Calculations on Y3Ag (Pnma) with r²SCAN yield a ρ × λ (worst axis) of 64.6 ×10⁻¹⁶ Ω m².

Calculations on Na2ThTe3 (C2/m) with r2SCAN+SOC yield a spin-splitting energy ΔE (VB) of 0.00 meV, a k-linear spin-splitting coefficient of the valence band of 0.00 eV Å, a conduction-band spin splitting of 0.00 meV and a conduction-band spin-splitting coefficient α of 0.00 eV Å.

With r2SCAN+U, we obtain for Li7Fe5O12 (C2) a largest spin magnetic moment in an atom-centered sphere of 3.96 μB.

With r2SCAN+rVV10, we obtain for K2LaCeS4 (P2/m) an energy separation between the spin-up and spin-down valence band maxima of 2.05 eV and an opposite-spin conduction band edge above the CBM of 0.09 eV.

With r2SCAN+U+rVV10, we obtain for CsFeH3CP2O10 (P2_1/c) a valence-band separation Ev1 − Ev2 within the VBM spin channel of 0.00 eV.

With r²SCAN, we obtain for Ca2Ir4PtB4 (Fmmm) an intraband plasma frequency of 2.21 eV, a root-mean-square Fermi velocity of 5.55 ×10⁵ m/s, a ρ0 × λ of 59.6 ×10⁻¹⁶ Ω m², a plasma frequency along the direction where it is lowest of 1.59 eV, a highest plasma frequency ωp in any direction of 2.66 eV and a product of resistivity and electron mean free path along the most favourable axis of 45.5 ×10⁻¹⁶ Ω m².

Calculations on KPuSn2F8 (P-1) with r2SCAN+U yield a Sn 5s electron count per atom (filled states) of 1.7, a VBM-referenced center of mass of the occupied Sn 5s partial DOS of -4.57 eV, a Sn 5p electron count per atom (filled states) of 0.8, a VBM-referenced center of mass of the occupied Sn 5p partial DOS of -4.96 eV, a F 2p electron count per atom (filled states) of 5.6 and a VBM-referenced center of mass of the occupied F 2p partial DOS of -5.21 eV.

With r²SCAN, we obtain for Pd14CuGa (Amm2) a minimum palladium–copper bond distance d_min of 2.65 Å, a minimum palladium–gallium bond distance d_min of 2.65 Å and a nearest-neighbour Pd–Pd distance of 2.72 Å.

With r²SCAN, we obtain for PdPt3Ge4 (Pm) a minimum platinum–germanium bond distance d_min of 2.48 Å and a minimum palladium–germanium bond distance d_min of 2.49 Å.

With r²SCAN, we obtain for alluaudite-like Na3In2(PO4)3 a formation enthalpy of -2.36 eV atom⁻¹.

Calculations on C12H14N4O6 (P-1) with r2SCAN+SOC yield a spin-splitting energy ΔE (VB) of 0.00 meV, a k-linear spin-splitting coefficient of the valence band of 0.00 eV Å, a conduction-band spin splitting of 0.00 meV and a conduction-band spin-splitting coefficient α of 0.00 eV Å.

With r²SCAN, we obtain for ordered Mg0.5Zn2.5Ag2 (P4/mmm) an unscreened intraband plasma energy of 7.91 eV, a minimum Drude plasma frequency over polarization directions of 7.72 eV, a position of the lowest plasmon resonance of 10.64 eV, a plasmonic quality factor −ε1/ε2 at 633 nm of 1.0, an opaque-surface solar absorptance α_sol of 20 % and a luminous transmittance T_lum for a 10 nm thin film of 22 %.